Simulation summary

With vdW-DF-cx, we obtain for ordered Hg0.8Mg0.2Te (space group Imm2, No. 44) a formation energy of -0.25 eV/atom.
Calculations on Cu2Co3Ni3 (space group R-3m, No. 166) with PET-OMat-S (machine-learned potential) yield a formation energy of 0.15 eV/atom.